transition-state theory on RPBE with PBEsol's prefactor predicts that Ni/Hf(0001) (single adatom, B step, triangular microfacet) (remark: the same calculation in r2SCAN+rVV10 missed its lab check on barriers) has an adatom jump rate per path on the terrace at 25 °C of 6.9e+08 s⁻¹, an adatom jump rate per path on the terrace at 100 °C of 3.7e+09 s⁻¹, an adatom jump rate per path on the terrace at 250 °C of 2.5e+10 s⁻¹ and an adatom jump rate per path on the terrace at 400 °C of 7.1e+10 s⁻¹.
transition-state theory on RPBE with r2SCAN+rVV10's prefactor predicts that Mg/Al(111) (single adatom, B step, triangular microfacet) (remark: the same calculation in r2SCAN+rVV10 missed its lab check on barriers; only a scale, as the barrier is under 3 kT) has an adatom jump rate per path on the terrace at 25 °C of 3e+11 s⁻¹, an adatom jump rate per path on the terrace at 100 °C of 4.7e+11 s⁻¹, an adatom jump rate per path on the terrace at 250 °C of 7.7e+11 s⁻¹ and an adatom jump rate per path on the terrace at 400 °C of 1e+12 s⁻¹.
transition-state theory on RPBE with PBEsol's prefactor gives a single Pd adatom at a close-packed step on the Rh(100) surface (remark: the same calculation in r2SCAN+rVV10 missed its lab check on barriers) an adatom jump rate per path on the terrace at 25 °C of 6.0 s⁻¹, an adatom jump rate per path on the terrace at 100 °C of 1400 s⁻¹, an adatom jump rate per path on the terrace at 250 °C of 650000 s⁻¹ and an adatom jump rate per path on the terrace at 400 °C of 2e+07 s⁻¹.
transition-state theory on r2SCAN+rVV10 with PBEsol's prefactor predicts that the In monomer at an A step (square microfacet) on Pt(111) (remark: this method missed its lab check on barriers; the slab's magnetism may be an artefact; only a scale, as the barrier is under 3 kT) has an adatom jump rate per path on the terrace at 250 °C of 1.1e+11 s⁻¹ and an adatom jump rate per path on the terrace at 400 °C of 1.9e+11 s⁻¹.
transition-state theory on r2SCAN+rVV10 with PBEsol's prefactor predicts that the Cr monomer at an A step (square microfacet) on Pd(111) (remark: this method missed its lab check on barriers; the slab's magnetism may be an artefact; only a scale, as the barrier is under 3 kT) has an adatom jump rate per path on the terrace at 100 °C of 1.7e+11 s⁻¹, an adatom jump rate per path on the terrace at 250 °C of 3.5e+11 s⁻¹ and an adatom jump rate per path on the terrace at 400 °C of 5.3e+11 s⁻¹.
transition-state theory on RPBE with PBEsol's prefactor predicts that a single Sn adatom at an A step (with a square microfacet) of Ru(0001) (remark: the same calculation in r2SCAN+rVV10 missed its lab check on barriers) has an adatom jump rate per path on the terrace at 25 °C of 1.5e+10 s⁻¹ and an adatom jump rate per path on the terrace at 100 °C of 3.8e+10 s⁻¹.
transition-state theory on RPBE predicts that the Cr monomer at an A step (square microfacet) on Co(0001) (remark: the same calculation in r2SCAN+rVV10 missed its lab check on barriers; functionals disagree on its spin) has an adatom jump rate per path on the terrace at 25 °C of 5.4e+10 s⁻¹.
transition-state theory on r2SCAN+rVV10 predicts that the Sb monomer at an A step (square microfacet) on Ag(111) (remark: this method missed its lab check on barriers) has an adatom jump rate per path on the terrace at 25 °C of 7.7e+10 s⁻¹.